crystal & symmetry & case & experimental value & theory & theoretical band-gap energy [eV] \\
\hline
HfRu$_2$Ge & Fm-3m & (110) surface plane, 6.6-Å-thick slab & - & HSE06 & 0.0 \\
Pd3Ni & I4/mmm & (100) surface, 5.7 Å film & - & HSE06 & 0.0 \\
CuFe$_2$S$_3$ & Pnma & (010) surface plane, 9.6-Å-thick slab & - & PBEsol & 0.0 \\
Ag$_2$SiTe$_3$ & P2$_1$/c & (010) surface plane, 10.9-Å-thick slab & - & HSE06 & 1.5 \\
Au$_5$Zn$_2$Ga$_2$ & - & (001) slab, film thickness ~10 Å, plane indexed on the ordered lattice & - & BEEF-vdW & 0.0 \\
AlSb & P4$_2$/mnm & (110) surface plane, 13.3-Å-thick slab & bulk AlSb (zincblende, F-43m): band gap 1.65 eV & HISS+SOC & 1.4 \\
Zr$_2$N$_2$AtI & C2/c & - & - & rev-vdW-DF2 & 1.0 \\
C & P6/mmm & two-dimensional (2D) nanosheet, 2-layer stack & C (graphene): band gap 0.0 eV (monolayer, large-area graphene, zero-gap) & non-SCC DFTB+LJ (tight binding) & 0.0 \\
Bi$_3$SbS$_2$Te$_4$ & Pm & two-dimensional (2D) nanosheet, 2-layer stack & - & HSE06+D3 & 0.6 \\
Sn5SSe4 & I4/mmm & (110) surface, 11.8 Å film & - & HSE06 & 1.1 \\
Sr$_3$CaGe$_2$S$_8$ & C2 & - & - & HSE06 & 3.3 \\
CoNi$_2$Au$_3$Sn$_6$ & C2/m & - & - & HSE06 & 0.0 \\
Ta5Rh4Pd & P4/mmm & (101) surface, 8.4 Å film & - & vdW-DF-C09 & 0.0 \\
Y$_5$Sn$_3$ & I4/mcm & (101) surface plane, 10.8-Å-thick slab & - & LDA & 0.0 \\
Ca$_2$MgCoRh & C2/c & - & - & HSE06 & 0.0 \\
α-rhombohedral B & - & - & B (β, R-3m): band gap 1.53 eV (direct) & SOGGA & 1.2 \\
TiIrZn2 & F-43m & - & - & optPBE-vdW & 0.0 \\
TaCo$_8$ & I4/mmm & (101) surface plane, 9.6-Å-thick slab & - & HSE06 & 0.0 \\
Ti3ZnAl2 & P4/mmm & (101) surface, 10.8 Å film & - & HSE06 & 0.0 \\
Fr$_2$Se & Fm-3m & - & - & HSEsol & 2.0 \\
ScPdIn2 & C2/m & (110) surface, 9.0 Å film & - & HSE06 & 0.0 \\
CaZn$_6$Ge$_2$ & P4/mmm & - & - & PBEsol & 0.0 \\
CoO$_8$Cl$_2$ & R-3 & two-dimensional (2D) nanosheet, 1 layer thick & - & PBEsol+DMFT & 4.7 \\
Y$_2$Pt$_2$Sn & P4/mbm & (100) surface plane, 7.6-Å-thick slab & - & HSE06 & 0.0 \\